Relaxed structures from a DFT study of interstitial Ni in Al2SbAs (P-4m2)

They can include metastable forms and reference structures, such as a clean host or a free molecule. Learned potentials proposed many of the starting structures, and made any amorphous part.

A periodic cell (Al24As12NiSb12, charge +2, atomic moments summing to 1.3 μB), relaxed in r2SCAN+rVV10 with forces of up to 0.17 eV/Å left:
49
Lattice="-4.1789 -8.3578 -5.9181 4.1789 -8.3578 5.9181 -8.3578 4.1789 5.9181" pbc="T T T"
As -2.105 -10.437 -2.981
As -2.088 -6.282 -2.957
As -6.239 -6.295 -2.925
Al -2.032 -12.493 -1.627
Al -6.288 -8.382 -1.565
Al -2.087 -8.364 -1.6
Al -6.293 -4.198 -1.576
Al -2.093 -4.193 -1.609
Sb 0.009 -12.557 0.022
Sb -4.177 -8.395 -0.008
Sb -8.371 -4.209 0.018
Sb -4.183 -4.183 -0.017
Sb -0.001 -0.019 0.013
Al -0.054 -6.268 1.547
Al 0.007 -14.65 1.612
Al 0.001 -10.446 1.584
Al -8.356 -6.291 1.602
Al -4.22 -6.287 1.594
Al -8.364 -2.124 1.6
Al -0.016 -2.119 1.587
Al -4.168 -10.438 1.674
Al -4.185 -2.156 1.688
As -2.119 -6.276 2.924
As 2.037 -6.27 2.933
As -6.262 -10.481 3.002
As -2.072 -10.49 2.959
As -6.279 -6.288 2.976
As -6.285 -2.114 2.978
As -2.084 -2.088 2.964
Al -2.163 -8.374 4.237
Al -6.258 -12.588 4.322
Al -6.261 -8.371 4.32
Al 2.139 -8.416 4.288
Al -6.264 -4.202 4.326
Al -2.151 -4.193 4.267
Al -6.258 -0.021 4.319
Ni 0.999 -6.328 5.159
Sb -0.083 -8.474 5.879
Sb -4.173 -8.386 5.936
Sb -8.358 -4.195 5.907
Sb -4.18 -4.188 5.94
Sb -0.044 -4.127 5.874
Sb -8.366 0.001 5.89
Sb -4.194 -0.023 5.944
Al -4.151 -6.287 7.5
Al 0.074 -6.294 7.539
Al -4.131 -2.106 7.529
As -6.264 -6.295 8.846
As -2.053 -6.301 8.852

A periodic cell (Al24As12NiSb12), relaxed in r2SCAN+rVV10 with forces of up to 0.18 eV/Å left:
49
Lattice="-4.1789 -8.3578 -5.9181 4.1789 -8.3578 5.9181 -8.3578 4.1789 5.9181" pbc="T T T"
As -6.264 -6.329 -2.996
Ni -4.181 -5.384 -2.168
Al -2.089 -12.54 -1.668
Al -6.226 -4.154 -1.652
Al -2.114 -4.156 -1.669
Al -6.268 -8.394 -1.627
Al -2.083 -8.395 -1.641
Sb -4.165 -12.512 -0.047
Sb -4.171 -8.337 -0.038
Sb -8.321 -4.173 -0.047
Sb -4.158 -4.154 0.057
Al -0.001 -14.671 1.492
Al -8.346 -6.266 1.544
Al -0.008 -6.289 1.538
Al -8.35 -2.07 1.542
Al -0.008 -2.117 1.541
Al 0.004 -10.477 1.559
Al -4.174 -10.428 1.556
Al -4.172 -6.275 1.595
Al -4.181 -2.026 1.577
As -6.262 -10.455 2.916
As -2.083 -10.426 2.916
As -10.448 -6.282 2.892
As -6.27 -6.28 2.93
As -2.071 -6.282 2.935
As -10.441 -2.144 2.911
As -6.273 -2.086 2.927
As -2.083 -2.11 2.92
Al -6.241 -12.543 4.276
Al -6.271 -8.368 4.274
Al -2.079 -8.359 4.292
Al 2.096 -8.349 4.263
Al -6.266 -4.184 4.28
Al -2.084 -4.193 4.281
Al -6.273 0.003 4.285
Sb -8.365 -8.373 5.852
Sb -4.18 -8.343 5.878
Sb 0.02 -8.327 5.882
Sb -8.352 -4.211 5.878
Sb -4.171 -4.177 5.875
Sb -8.385 -0.024 5.857
Sb -4.181 -0.005 5.883
Al -4.173 -6.257 7.475
Al 0.007 -6.23 7.468
Al -4.178 -2.093 7.472
As -2.077 -6.269 8.835
As -6.262 -6.246 8.826
As -6.275 -2.089 8.819
Sb -4.167 -4.222 11.77

A periodic cell (Al48As24NiSb24), relaxed in r2SCAN+rVV10 with forces of up to 0.13 eV/Å left:
97
Lattice="0 8.3578 11.8363 8.3578 -12.5367 0 8.3578 12.5367 0" pbc="T T T"
Sb 8.35 -8.37 0.008
Sb 4.176 -4.166 0.003
Sb 4.176 -0.001 0.008
Sb 8.354 -0.003 0.003
Sb 4.176 4.177 0.01
Sb 8.358 4.168 0.009
Sb 12.534 4.189 -0.001
Sb 8.355 12.533 0.003
Sb 12.537 -4.172 0.11
Al 8.356 -10.456 1.601
Al 8.37 -6.269 1.584
Al 4.181 -2.087 1.604
Al 8.368 -2.105 1.579
Al 12.54 -2.021 1.603
Al 4.181 2.085 1.606
Al 8.361 2.081 1.601
Al 12.538 2.098 1.594
Al 4.183 6.24 1.641
Al 8.347 6.268 1.585
Al 12.539 6.28 1.588
Al 8.351 10.43 1.577
As 6.276 -6.259 2.943
As 10.439 6.279 2.942
As 10.438 -6.284 2.978
As 6.279 -2.093 2.956
As 10.449 -2.09 2.958
As 2.085 2.082 2.968
As 6.272 2.081 2.969
As 10.449 2.084 2.963
As 14.623 2.083 2.964
As 6.278 6.252 2.982
As 6.269 10.445 2.959
As 10.435 10.443 2.955
Al 6.265 -4.181 4.321
Al 10.45 -4.182 4.322
Al 2.079 -0.009 4.327
Al 6.276 -0.009 4.328
Al 10.443 -0.005 4.329
Al 14.627 -0.005 4.33
Al 2.083 4.165 4.336
Al 6.273 4.164 4.338
Al 10.446 4.189 4.3
Al 14.624 4.187 4.302
Al 6.263 8.354 4.324
Al 10.446 8.357 4.321
Sb 8.356 -4.163 5.915
Sb 4.175 -0.009 5.913
Sb 8.361 0.014 5.934
Sb 12.533 -0.026 5.917
Sb 4.176 4.17 5.924
Sb 8.371 4.198 5.92
Sb 12.533 4.193 5.886
Sb 16.698 4.199 5.919
Sb 4.176 8.347 5.923
Sb 12.533 8.347 5.917
Sb 8.353 8.373 5.918
Sb 8.35 12.552 5.934
Al 12.534 2.09 7.446
Al 8.361 -6.25 7.513
Al 8.361 -2.082 7.516
Al 4.181 2.078 7.511
Al 8.351 2.12 7.507
Al 4.18 6.257 7.517
Al 8.359 6.285 7.515
Al 12.538 6.254 7.517
Al 4.18 10.431 7.52
Al 12.537 10.439 7.507
Al 8.359 10.456 7.515
Al 8.368 14.658 7.507
As 6.268 -2.083 8.874
As 10.447 -2.12 8.881
As 10.44 2.023 8.876
As 6.268 2.091 8.882
As 2.088 6.255 8.88
As 6.269 6.254 8.879
As 10.445 6.29 8.875
As 14.63 6.29 8.873
As 6.268 10.418 8.881
As 10.447 10.456 8.876
As 6.269 14.561 8.873
As 10.449 14.629 8.882
Ni 12.525 2.907 9.737
Al 6.269 0 10.239
Al 10.494 4.195 10.217
Al 14.576 4.191 10.21
Al 2.09 8.336 10.245
Al 6.265 8.336 10.245
Al 10.435 8.37 10.234
Al 14.635 8.369 10.234
Al 10.442 12.539 10.24
Al 10.443 -0.046 10.252
Al 2.079 4.173 10.253
Al 6.277 4.172 10.252
Al 6.27 12.492 10.252
Sb 8.395 4.167 11.814
Sb 12.534 8.381 11.816
Sb 8.312 16.702 11.811

A periodic cell (Al48As24NiSb24, charge +1, atomic moments summing to 0.9 μB), relaxed in r2SCAN+rVV10:
97
Lattice="0 8.3578 11.8363 8.3578 -12.5367 0 8.3578 12.5367 0" pbc="T T T"
Sb 8.357 -12.516 0.008
Sb 8.386 -8.31 0.018
Sb 4.189 -4.174 -0.001
Sb 8.396 -4.227 0.013
Sb 12.502 -4.22 0.005
Sb 4.171 0.023 0.007
Sb 8.357 -0.021 0.012
Sb 12.532 -0.015 0.009
Sb 4.133 4.23 0.018
Sb 8.338 4.179 0.009
Sb 12.543 4.181 0.007
Ni 10.439 -6.282 0.373
Al 8.381 -10.435 1.612
Al 4.178 -2.081 1.591
Al 8.381 -2.107 1.613
Al 12.52 -2.103 1.607
Al 4.153 2.104 1.61
Al 8.354 2.08 1.595
Al 12.54 2.084 1.595
Al 8.372 6.275 1.593
Al 12.52 6.274 1.594
Al 8.363 10.454 1.591
Al 8.296 -6.267 1.703
Al 4.233 6.281 1.694
As 6.27 -2.099 2.948
As 6.256 2.093 2.95
As 6.267 10.437 2.948
As 6.221 -6.263 3.01
As 10.444 -6.264 3.007
As 10.451 -2.088 2.981
As 2.088 2.079 2.987
As 10.446 2.09 2.954
As 14.634 2.092 2.953
As 6.307 6.275 3.004
As 10.444 6.28 2.971
As 10.449 10.446 2.958
Al 2.088 -0.019 4.339
Al 6.255 -0.006 4.306
Al 10.445 0.011 4.326
Al 14.633 -0.007 4.308
Al 2.088 4.154 4.349
Al 6.265 4.163 4.334
Al 10.444 4.179 4.312
Al 14.625 4.16 4.338
Al 10.442 8.368 4.337
Al 6.257 -4.157 4.353
Al 10.447 -4.153 4.36
Al 6.274 8.379 4.35
Sb 8.349 -4.177 5.942
Sb 4.179 -0.005 5.923
Sb 8.342 -0.01 5.899
Sb 12.543 -0.014 5.903
Sb 4.178 4.182 5.931
Sb 8.357 4.193 5.911
Sb 12.529 4.193 5.911
Sb 4.184 8.357 5.943
Sb 8.358 8.367 5.946
Sb 12.525 8.366 5.943
Sb 8.351 12.531 5.923
Sb 8.354 16.72 5.932
Al 8.359 -6.271 7.533
Al 8.35 -2.077 7.521
Al 4.17 2.084 7.511
Al 8.333 2.087 7.463
Al 12.563 2.086 7.463
Al 4.186 6.264 7.534
Al 8.357 6.266 7.524
Al 12.542 6.266 7.522
Al 4.183 10.455 7.524
Al 8.354 10.458 7.536
Al 12.536 10.456 7.534
Al 8.371 14.621 7.51
As 10.446 2.084 8.783
As 6.272 -2.079 8.901
As 10.443 -2.072 8.885
As 6.268 2.088 8.858
As 2.092 6.274 8.892
As 6.277 6.261 8.903
As 10.448 6.255 8.888
As 14.621 6.265 8.899
As 10.444 10.448 8.896
As 6.258 10.457 8.906
As 6.268 14.627 8.857
As 10.447 14.62 8.887
Al 6.27 0.027 10.237
Al 10.44 0.049 10.189
Al 6.277 4.15 10.235
Al 10.448 4.124 10.183
Al 2.092 4.177 10.241
Al 14.625 4.155 10.23
Al 2.086 8.368 10.246
Al 10.445 8.35 10.249
Al 6.256 12.567 10.238
Al 6.267 8.358 10.256
Al 14.624 8.361 10.252
Al 10.441 12.534 10.254
Sb 8.35 16.721 11.834

A periodic cell (Al48As24NiSb24, charge +1, atomic moments summing to 0.9 μB), relaxed in r2SCAN+rVV10:
97
Lattice="0 8.3578 11.8363 8.3578 -12.5367 0 8.3578 12.5367 0" pbc="T T T"
Sb 4.173 -4.152 0.002
Sb 8.362 -4.202 0.005
Sb 12.533 -4.2 0.003
Sb 0.04 0.043 0.002
Sb 8.347 0 0.001
Sb 12.545 0.003 0
Ni 2.102 2.094 0.021
Sb 8.36 8.382 0.005
Al 8.392 -6.285 1.609
Al 4.15 -2.073 1.607
Al 8.358 -2.099 1.586
Al 12.542 -2.097 1.586
Al 8.365 2.094 1.588
Al 12.534 2.095 1.589
Al 4.157 6.254 1.604
Al 8.364 6.276 1.586
Al 12.54 6.277 1.582
Al 8.39 10.461 1.61
Al 8.372 -10.445 1.678
Al 4.162 2.096 1.67
As 6.276 -6.278 2.937
As 6.258 -2.084 2.938
As 10.449 -2.09 2.948
As 6.265 6.259 2.938
As 10.452 6.268 2.949
As 6.279 10.452 2.943
As 10.453 -6.275 2.987
As 2.089 2.091 3.045
As 6.275 2.094 2.965
As 10.447 2.099 2.96
As 14.616 2.093 2.971
As 10.449 10.445 2.991
Al 6.261 -4.183 4.295
Al 10.448 -4.168 4.321
Al 6.262 -0.007 4.314
Al 10.446 0.001 4.304
Al 14.632 -0.009 4.319
Al 6.27 4.189 4.324
Al 10.447 4.187 4.324
Al 14.625 4.189 4.327
Al 10.448 8.34 4.332
Al 6.277 8.352 4.299
Al 2.091 -0.026 4.374
Al 2.092 4.202 4.381
Sb 8.345 -4.185 5.894
Sb 4.193 0 5.935
Sb 8.354 0.011 5.899
Sb 12.535 0.015 5.898
Sb 4.197 4.175 5.941
Sb 8.355 4.188 5.922
Sb 12.536 4.185 5.922
Sb 16.699 4.177 5.941
Sb 4.189 8.35 5.899
Sb 12.543 8.348 5.913
Sb 8.352 8.351 5.916
Sb 8.345 12.535 5.936
Al 8.342 -6.258 7.51
Al 8.332 -2.09 7.464
Al 4.19 2.083 7.534
Al 8.351 2.091 7.502
Al 12.552 2.091 7.503
Al 4.198 6.275 7.512
Al 8.355 6.274 7.522
Al 12.543 6.272 7.521
Al 4.212 10.449 7.462
Al 8.371 10.437 7.509
Al 12.533 10.436 7.507
Al 8.359 14.62 7.53
As 10.451 -2.091 8.793
As 6.27 -2.094 8.858
As 6.282 2.083 8.899
As 10.449 2.098 8.857
As 2.089 6.264 8.857
As 6.266 6.278 8.902
As 10.448 6.268 8.879
As 14.63 6.279 8.899
As 6.272 10.445 8.858
As 10.451 10.439 8.881
As 6.263 14.622 8.895
As 10.451 14.626 8.887
Al 6.28 -0.029 10.23
Al 10.45 -0.012 10.153
Al 2.088 4.181 10.241
Al 10.448 4.179 10.24
Al 14.627 4.18 10.249
Al 2.085 8.367 10.157
Al 6.263 8.386 10.235
Al 10.446 8.353 10.243
Al 14.632 8.383 10.236
Al 6.269 12.511 10.226
Al 10.45 12.531 10.238
Al 6.27 4.179 10.251
Sb 8.404 -0.043 11.834
Sb 4.131 8.402 11.833
Sb 4.139 12.5 11.827
Sb 8.35 12.541 11.831
Sb 12.549 12.54 11.829

A periodic cell (Al24As12NiSb12, charge +1, atomic moments summing to 0.9 μB), relaxed in r2SCAN+rVV10 with forces of up to 0.26 eV/Å left:
49
Lattice="-4.1789 -8.3578 -5.9181 4.1789 -8.3578 5.9181 -8.3578 4.1789 5.9181" pbc="T T T"
As -2.116 -10.465 -2.962
As -6.31 -6.296 -2.921
As -2.125 -6.291 -2.929
Al -2.145 -12.505 -1.56
Al -6.283 -8.448 -1.627
Al -2.117 -8.396 -1.597
Al -6.282 -4.214 -1.557
Al -2.087 -4.195 -1.589
Sb -4.273 -12.458 0.033
Sb -0.064 -12.548 0.05
Sb -4.213 -8.357 0.041
Sb -0.043 -8.371 0.028
Sb -8.37 -4.201 0.032
Sb -4.179 -4.187 0.005
Sb -0.025 0.01 0.015
Sb -8.328 -8.393 0.064
Ni -6.238 -10.167 0.422
Al -0.039 -14.642 1.634
Al -0.008 -10.451 1.624
Al -8.35 -6.272 1.643
Al -0.045 -6.277 1.608
Al -4.231 -6.245 1.635
Al -8.398 -2.111 1.623
Al -4.229 -2.082 1.563
Al -0.003 -2.102 1.56
Al -4.129 -10.413 1.726
As -2.117 -2.123 2.879
As -6.29 -10.45 3.02
As 2.079 -10.452 2.985
As -2.064 -10.449 3.042
As -6.287 -6.265 3.024
As -2.131 -6.28 2.973
As 2.006 -6.273 3.039
As -6.286 -2.12 2.957
Al -2.147 -4.162 4.283
Al -6.251 -0.067 4.33
Al -6.282 -12.577 4.36
Al 2.05 -8.38 4.363
Al -6.322 -8.346 4.38
Al -2.13 -8.338 4.369
Al -6.302 -4.163 4.362
Sb -0.039 -8.314 5.945
Sb -8.344 -0.025 5.92
Sb -4.221 -8.366 5.961
Sb -4.188 -4.157 5.965
Al -4.181 -6.281 7.56
Al -0.043 -6.234 7.551
Al -4.265 -2.107 7.64
As -2.098 -6.3 8.931

A periodic cell (Al48As24NiSb24, charge +1, atomic moments summing to 0.9 μB), relaxed in r2SCAN+rVV10 with forces of up to 0.21 eV/Å left:
97
Lattice="0 8.3578 11.8363 8.3578 -12.5367 0 8.3578 12.5367 0" pbc="T T T"
Sb 8.346 -8.349 0.023
Sb 4.175 -4.176 0.005
Sb 8.353 -4.177 0
Sb 4.177 0.009 0.006
Sb 8.354 0.011 0.005
Sb 4.167 4.181 0.017
Sb 8.359 4.182 0.02
Sb 12.539 4.19 0.027
Al 12.513 -2.092 1.549
Al 8.38 10.448 1.548
Al 8.359 -10.447 1.607
Al 8.353 -6.255 1.608
Al 4.195 -2.085 1.589
Al 8.346 -2.086 1.587
Al 4.18 2.09 1.608
Al 8.364 2.089 1.613
Al 12.541 2.089 1.607
Al 4.166 6.28 1.595
Al 8.363 6.281 1.598
Al 12.534 6.283 1.615
As 10.445 -2.092 2.937
As 6.266 10.432 2.872
As 10.448 10.451 2.934
As 6.265 -6.267 2.976
As 10.444 -6.259 2.975
As 6.269 -2.088 2.968
As 2.086 2.089 2.975
As 6.27 2.095 2.97
As 10.457 2.086 2.981
As 14.628 2.065 2.983
As 6.263 6.276 2.953
As 10.437 6.283 2.982
Al 6.261 -4.177 4.331
Al 10.437 -4.158 4.315
Al 14.633 -0.071 4.281
Al 2.095 -0.022 4.302
Al 6.273 0.004 4.324
Al 10.459 -0.028 4.308
Al 2.086 4.183 4.33
Al 6.264 4.188 4.322
Al 10.445 4.185 4.332
Al 14.624 4.171 4.333
Al 6.254 8.383 4.266
Al 10.435 8.391 4.317
Sb 8.357 -4.164 5.925
Sb 4.171 0.013 5.918
Sb 8.374 0.02 5.915
Sb 12.566 -0.02 5.946
Sb 4.177 4.204 5.921
Sb 8.349 4.219 5.919
Sb 12.533 4.174 5.927
Sb 4.195 8.408 5.915
Sb 8.307 8.434 5.921
Sb 12.517 8.366 5.921
Sb 8.349 12.528 5.937
Sb 8.354 16.716 5.926
Ni 6.32 10.687 6.296
Al 8.359 -6.261 7.513
Al 8.345 -2.07 7.51
Al 4.183 2.105 7.51
Al 8.357 2.114 7.507
Al 12.557 2.098 7.538
Al 4.195 6.29 7.519
Al 8.333 6.305 7.521
Al 12.533 6.272 7.511
Al 12.557 10.459 7.508
Al 8.343 14.64 7.537
Al 4.119 10.446 7.595
Al 8.434 10.475 7.615
As 6.269 -2.072 8.887
As 10.406 -2.082 8.918
As 6.269 2.095 8.874
As 10.444 2.091 8.868
As 2.096 6.279 8.868
As 6.263 6.267 8.892
As 10.434 6.282 8.865
As 14.623 6.277 8.872
As 6.267 10.463 8.907
As 10.498 10.458 8.927
As 6.27 14.638 8.903
As 10.449 14.627 8.872
Al 2.1 4.183 10.228
Al 6.264 4.172 10.25
Al 10.431 4.184 10.223
Al 14.622 4.2 10.246
Al 14.624 8.365 10.23
Al 6.264 0.016 10.252
Al 10.435 0.023 10.263
Al 2.087 8.347 10.254
Al 6.266 8.341 10.252
Al 10.447 8.345 10.256
Al 6.266 12.566 10.272
Al 10.454 12.564 10.27
Sb 8.349 -4.161 11.83
Sb 12.519 4.173 11.817
Sb 12.539 8.372 11.833
Sb 8.365 16.71 11.818

A periodic cell (Al24As12NiSb12), relaxed in r2SCAN+rVV10:
49
Lattice="-4.1789 -8.3578 -5.9181 4.1789 -8.3578 5.9181 -8.3578 4.1789 5.9181" pbc="T T T"
Ni -2.873 -8.357 -3.809
As -6.284 -6.28 -2.958
Al -2.109 -12.557 -1.577
Al -6.249 -8.373 -1.612
Al -6.282 -4.192 -1.605
Al -2.117 -4.176 -1.572
Al -2.086 -8.362 -1.536
Sb 0.002 -12.584 0.01
Sb -4.189 -8.364 0.028
Sb -8.366 -4.192 0.005
Sb -4.206 -4.197 0.015
Al -0.012 -14.685 1.614
Al -4.178 -10.451 1.603
Al -0.001 -10.481 1.584
Al -8.319 -6.286 1.589
Al -4.176 -6.28 1.614
Al 0.003 -6.262 1.583
Al -8.323 -2.096 1.591
Al -4.176 -2.105 1.601
Al -0.006 -2.059 1.607
As -6.263 -10.454 2.956
As -2.083 -10.462 2.956
As 2.083 -10.471 2.953
As -10.385 -6.287 2.973
As -6.253 -6.281 2.979
As -2.078 -6.278 2.958
As -10.383 -2.085 2.977
As -6.251 -2.099 2.97
As -2.091 -2.11 2.962
Al -6.254 -12.553 4.285
Al -6.267 -8.376 4.328
Al -2.093 -8.369 4.308
Al 2.024 -8.367 4.289
Al -6.264 -4.188 4.323
Al -2.096 -4.192 4.319
Al -6.26 -0.008 4.326
Sb -4.171 -8.367 5.917
Sb -0.015 -8.373 5.93
Sb -8.335 -4.193 5.938
Sb -4.176 -4.188 5.928
Sb -0.015 -4.181 5.929
Sb -8.351 0.018 5.921
Sb -4.162 -0.013 5.913
Al -4.18 -6.281 7.511
Al -0.004 -6.28 7.509
Al -4.174 -2.095 7.511
As -2.086 -6.293 8.866
As -6.27 -2.09 8.87
Sb -4.197 -4.194 11.735

A periodic cell (Al24As12NiSb12, charge +2, net moment 2 μB), relaxed in HSE06:
49
Lattice="-4.1789 -8.3578 -5.9181 4.1789 -8.3578 5.9181 -8.3578 4.1789 5.9181" pbc="T T T"
As -2.086 -10.477 -2.936
As -6.333 -6.265 -2.905
Al -2.094 -12.58 -1.6
Al -6.264 -8.381 -1.582
Al -2.097 -8.393 -1.607
Al -2.105 -4.155 -1.615
Al -6.265 -4.133 -1.61
Sb -4.166 -12.524 0.013
Sb -8.347 -8.355 0.015
Sb -4.175 -8.356 0.001
Sb -4.188 -4.187 -0.01
Sb -0.023 -4.177 -0.008
Sb -8.397 -4.144 -0.014
Al -4.15 -10.437 1.596
Al 0.043 -10.431 1.602
Al -8.398 -6.265 1.604
Al -4.159 -6.269 1.579
Al -0.031 -6.272 1.588
Al -4.141 -2.095 1.571
Al 0.02 -2.107 1.619
Al -0.095 -14.63 1.674
Al -8.268 -2.082 1.664
As -2.062 -10.447 2.929
As 2.068 -6.27 2.939
As -6.272 -6.206 2.908
As -10.448 -2.093 2.911
As -6.263 -10.443 3.004
As 2.099 -10.421 2.982
As -2.098 -6.273 2.972
As -6.201 -2.088 2.987
As -2.074 -2.088 2.954
Al -6.283 -12.623 4.24
Al -6.269 -8.268 4.24
Al -2.068 -8.379 4.293
Al 2.08 -8.317 4.314
Al -6.253 -4.171 4.345
Al -2.065 -4.177 4.314
Al -6.269 -0.01 4.352
Sb -8.33 -12.518 5.921
Sb -8.319 -8.387 5.919
Sb -4.2 -8.383 5.895
Sb 0.001 -8.36 5.918
Sb -8.363 -4.181 5.901
Sb -4.148 -4.179 5.922
Ni -6.261 -10.447 5.957
Al -4.216 -6.266 7.512
Al -0.009 -6.266 7.486
Al -4.203 -2.092 7.529
As -2.103 -6.332 8.834

A periodic cell (Al24As12NiSb12, charge +1, net moment 1 μB), relaxed in HSE06 with forces of up to 0.12 eV/Å left:
49
Lattice="-4.1789 -8.3578 -5.9181 4.1789 -8.3578 5.9181 -8.3578 4.1789 5.9181" pbc="T T T"
Ni -2.849 -8.357 -3.925
As -6.286 -6.266 -2.953
Al -6.261 -8.36 -1.602
Al -6.275 -4.17 -1.607
Al -2.125 -12.578 -1.544
Al -2.075 -8.355 -1.5
Al -2.128 -4.141 -1.542
Sb -4.196 -8.356 0.019
Sb -8.358 -4.178 -0.001
Sb -4.214 -4.186 0.019
Al -0.034 -14.577 1.61
Al -0.008 -10.457 1.589
Al -4.175 -10.441 1.596
Al -8.312 -6.275 1.571
Al -4.176 -6.272 1.604
Al -0.008 -6.253 1.594
Al -8.31 -2.076 1.568
Al -4.181 -2.093 1.592
Al -0.033 -2.134 1.612
As -6.265 -10.44 2.948
As -2.087 -10.445 2.956
As -10.401 -6.287 2.968
As -6.257 -6.267 2.968
As -2.086 -6.27 2.959
As -10.4 -2.067 2.961
As -6.256 -2.086 2.966
As -2.103 -2.096 2.968
Al -6.23 -12.536 4.273
Al -6.253 -8.362 4.312
Al -2.097 -8.357 4.314
Al 1.99 -8.364 4.277
Al -6.253 -4.176 4.316
Al -2.103 -4.188 4.321
Al -6.252 0.007 4.313
Sb -8.348 -8.357 5.897
Sb -0.026 -8.361 5.929
Sb -4.177 -8.35 5.913
Sb -8.318 -4.175 5.938
Sb -4.18 -4.176 5.921
Sb -0.032 -4.17 5.932
Sb -8.349 0.003 5.899
Sb -4.168 -0.003 5.91
Al -4.171 -6.265 7.497
Al -0.004 -6.265 7.499
Al -4.173 -2.088 7.499
As -6.266 -6.285 8.864
As -2.085 -6.276 8.865
As -6.265 -2.082 8.869
Sb -4.2 -4.177 11.73

A periodic cell (Al24As12NiSb12), relaxed in HSE06:
49
Lattice="-4.1789 -8.3578 -5.9181 4.1789 -8.3578 5.9181 -8.3578 4.1789 5.9181" pbc="T T T"
As -6.251 -6.258 -2.948
Ni -4.178 -9.642 -2.124
Al -2.077 -12.576 -1.6
Al -6.218 -8.351 -1.604
Al -2.106 -8.36 -1.614
Al -6.249 -4.18 -1.58
Al -2.074 -4.181 -1.603
Sb -4.162 -12.514 0.005
Sb -8.315 -8.356 -0.004
Sb -0.011 -8.385 -0.016
Sb -8.351 -4.161 0.002
Sb -4.154 -4.143 0.009
Sb -4.154 -8.327 0.093
Al 0 -2.107 1.528
Al 0.01 -14.65 1.599
Al 0.004 -10.468 1.582
Al -4.16 -10.444 1.625
Al -8.337 -6.252 1.573
Al -0.001 -6.297 1.577
Al -4.174 -6.202 1.615
Al -8.353 -2.078 1.599
Al -4.182 -2.04 1.584
As -10.428 -6.328 2.944
As -6.259 -10.453 2.965
As -2.066 -10.461 2.978
As -6.263 -6.266 2.968
As -2.077 -6.286 2.963
As -10.439 -2.09 2.962
As -6.257 -2.087 2.962
As -2.093 -2.143 2.957
Al -6.26 -12.539 4.318
Al -6.26 -8.364 4.325
Al -2.077 -8.367 4.326
Al 2.099 -8.365 4.3
Al -6.265 -4.178 4.329
Al -2.081 -4.208 4.335
Al -6.238 -0.002 4.327
Sb -8.35 -8.384 5.919
Sb -4.165 -8.356 5.918
Sb 0.021 -8.32 5.915
Sb -4.173 -4.185 5.924
Sb -8.34 -0.032 5.903
Al -4.169 -6.271 7.513
Al 0.015 -6.242 7.522
Al -4.162 -2.088 7.502
As -6.262 -6.278 8.87
As -2.077 -6.272 8.881
As -6.262 -2.11 8.854
Sb -4.174 -4.181 11.813

A periodic cell (Al24As12NiSb12, charge -1, net moment 1 μB), relaxed in HSE06 with forces of up to 0.14 eV/Å left:
49
Lattice="-4.1789 -8.3578 -5.9181 4.1789 -8.3578 5.9181 -8.3578 4.1789 5.9181" pbc="T T T"
As -2.182 -10.367 -2.952
As -6.279 -6.261 -2.975
Al -2.074 -12.446 -1.633
Al -6.262 -8.357 -1.641
Al -2.122 -8.305 -1.593
Al -6.35 -4.199 -1.557
Al -2.087 -4.165 -1.629
Sb -4.165 -12.531 -0.015
Sb 0.008 -12.52 0.046
Sb -4.204 -8.338 0.013
Sb -4.184 -4.17 -0.046
Sb -8.374 -4.429 0.124
Al -8.381 -2.207 1.528
Al -0.008 -14.628 1.589
Al -4.21 -10.441 1.592
Al -0.02 -10.419 1.59
Al -4.144 -6.227 1.577
Al 0.034 -6.245 1.573
Al -4.203 -2.096 1.571
Al -0.043 -2.053 1.56
Al -8.364 -6.666 1.845
As -2.056 -6.28 2.935
As -10.446 -2.074 2.942
As -6.302 -2.091 2.918
As -2.114 -2.106 2.936
As -6.279 -10.49 2.978
As -2.114 -10.47 2.961
As -6.187 -6.209 2.967
Ni -8.367 -9.091 3.437
Al -2.095 -8.373 4.308
Al 2.093 -8.351 4.286
Al -6.282 -8.29 4.277
Al -2.079 -4.197 4.303
Al -6.259 -4.141 4.308
Al -6.292 0.001 4.255
Al -6.212 -12.572 4.351
Sb -4.192 -0.073 5.816
Sb -4.196 -8.439 5.891
Sb 0.007 -8.36 5.899
Sb -4.171 -4.258 5.895
Sb -8.362 -4.162 5.898
Sb -8.353 0.023 5.899
Al -4.161 -2.141 7.413
Al -4.189 -6.342 7.48
Al -0.008 -6.268 7.489
As -2.103 -6.267 8.844
As -6.271 -6.266 8.855
As -6.242 -2.091 8.861
Sb -4.181 -4.157 11.8

A periodic cell (Al24As12NiSb12, charge +4), relaxed in HSE06:
49
Lattice="-4.1789 -8.3578 -5.9181 4.1789 -8.3578 5.9181 -8.3578 4.1789 5.9181" pbc="T T T"
As -2.063 -10.457 -2.9
As -6.321 -6.22 -2.891
As -2.081 -6.238 -2.892
Al -1.997 -12.589 -1.614
Al -2.037 -8.376 -1.581
Al -6.314 -8.342 -1.582
Al -6.345 -4.085 -1.59
Al -2.06 -4.123 -1.568
Sb -4.177 -8.332 -0.062
Sb -4.213 -4.145 -0.05
Sb -8.368 -8.306 0.006
Sb -8.464 -4.065 -0.003
Sb -0.012 -4.144 0.056
Al 0.091 -10.436 1.617
Al -0.01 -6.261 1.605
Al -8.419 -6.218 1.593
Al 0.062 -2.055 1.634
Al -0.041 -14.594 1.745
Al -4.166 -10.432 1.651
Al -4.186 -6.238 1.685
Al -8.318 -2.05 1.721
Al -4.162 -2.053 1.695
As -6.293 -10.451 2.898
As -2.053 -10.444 2.902
As -6.31 -6.202 2.92
As 2.124 -10.4 3.023
As -2.096 -6.28 2.974
As -6.238 -2.06 3.016
As -2.057 -2.047 2.954
Al -6.3 -12.55 4.215
Al -6.282 -8.32 4.194
Al -2.133 -8.396 4.295
Al 2.165 -8.278 4.318
Al -2.095 -4.165 4.287
Al -6.259 -4.165 4.359
Al -6.297 0.021 4.382
Sb 0.005 -8.322 5.84
Sb 0.038 -4.183 5.839
Sb -8.252 -8.406 5.941
Sb -4.267 -8.398 5.88
Sb -8.336 -4.172 5.937
Sb -4.144 -4.196 5.903
Sb -8.273 -12.446 5.958
Ni -6.256 -10.425 6.058
Al -4.229 -6.273 7.505
Al -4.21 -2.075 7.454
Al -0.027 -6.259 7.606
As -6.257 -2.082 8.843
As -2.136 -6.307 8.861
